With SevenNet-0+D3(BJ) (machine-learned potential), we obtain for ZrTi3S7O in Cm (remark: doubtful: the cell and its end members may not have kept one structure) an excess enthalpy over a mechanical mixture of Cm ZrTi3O8 and Cm ZrTi3S8 of 44.05 meV per atom.